Computed values

Calculations on a substrate-free HfO2 film 2 cation layers thick, cut parallel to the (001) plane of the tetragonal P42/nmc crystal (planes indexed in a 3.6 Å × 3.6 Å × 5.2 Å cell, no surface passivation, after symmetry-constrained in-plane cell relaxation, using pre-relaxation areas) with PBEsol on r2SCAN+rVV10 geometries (remark: not checked against measurements) yield a ΔE_bulk of the parent phase relative to the m-phase (P21/c) of 134.8 meV per cation.

With PBEsol on r2SCAN+rVV10 geometries, we obtain for a free-standing ZrO2 slab (parent phase: polar orthorhombic Pca21, orientation: (101), cation layers: 8) (polar c axis, 1×2 supercell, 3 OH⁻ adsorbed on the positive surface and as many H⁺ on the negative surface per 74 Å² cell) (remark: not checked against measurements) a ΔE_bulk of the parent phase relative to the m-phase (P21/c) of 52.3 meV per cation.